intermetallic Pd₈Au in I4/mmm, neutral Pd vacancy (next to 2 Au and 10 Pd), 27-atom cell, Au-rich
functional: r2SCAN+SOC
remark: doubtful: it includes the strain energy of another functional's geometry
energy of formation: 1.2 eV

zirconium aluminum nitride Zr₂AlN in R-3m, (11-20) face, 9.6 Å film
functional: r2SCAN+rVV10
surface formation energy: 2.1 J/m^2

indium sulfide, Br-for-S substitution (site 3 of 3) in a sheet, 1 in 12
functional: vdW-DF2
remark: doubtful
net spin magnetization integrated over the cell: 0.310 Bohr magnetons
largest atomic spin magnetic moment: 0.057 Bohr magnetons

barium palladium gold antimonide Ba₂Pd₄AuSb₃ in P-4m2, neutral Pd vacancy (site 2 of 3), 30-atom cell
functional: DFT-PBEsol
mean outward relaxation of the nearest neighbours around the defect: 0.001 Å
maximum host-atom displacement Δr_max: 0.150 Å

niobium telluride Nb₃Te in Pm-3n, As-for-Nb substitution, 8.33% As
functional: DFT-r2SCAN
density of states within about 0.4 eV of the Fermi energy: 0.555 states/eV per atom

InCdTiCl6 in P312, (11-20) surface, 6.6 Å film
functional: DFT-PBEsol
surface formation energy: 0.1 J/m^2

cesium manganese telluride CsMnTe₂ in P-1, neutral Te vacancy (3-fold site), 32-atom cell, from the pure elements
functional: PET-OMat-S (machine-learned potential)
energy of formation: 1.3 eV

intermetallic Au₂In in I4/mcm, (101) face, 9.1 Å film
functional: HSE12s
density of states within about 0.2 eV of the Fermi energy: 0.302 states/eV per atom

yttrium scandium nitride YSc₂N in R-3m, (11-20) face, 6.5 Å film
functional: DFT-r2SCAN
mean distance to the closest neighbouring atom: 2.400 Å
film thickness measured between the outermost atomic centers: 5.278 Å
closest atom–atom distance: 2.021 Å

RuIrCo4 in Amm2
functional: DFT-PBEsol
density of states within about 0.2 eV of the Fermi energy: 1.056 states/eV per atom
electron spin polarization in an energy window around EF: -14.47 %
Hill shear modulus: 134.2 GPa
aggregate Young's modulus Y (VRH): 345.8 GPa
largest atomic spin magnetic moment: 1.578 Bohr magnetons
νH: 0.288

ordered MoS₀.₅Se₁.₅ in Pmm2, Fe-for-Mo substitution (site 3 of 4), 1 in 8
functional: DFT (LDA)
remark: doubtful: it includes the strain energy of another functional's geometry
substitution energy: 2.5 eV

NbCoB2 in Pnma, (010) surface, 6.3 Å film
functional: DFT-PBEsol
density of states within about 0.2 eV of the Fermi energy: 0.632 states/eV per atom